Calculated properties

a Ge dangling bond (backed by three Ge) with added O near the interface of GeO2 on Ge(001), 1.4 Å into the Ge from interface 2
functional: HISS
remark: one site in one model; shallow levels aren't counted; a lower structure may be missing; the passivant also bonds to other atoms
equilibrium charge state for any Fermi level position in the Ge gap: -1 e